1. Ta5V5Cu2 [Pmmm], 1 + 1 superlattice: DFT (r2SCAN) mean Ta–neighbor distance (14 nearest neighbors) 2.886 angstrom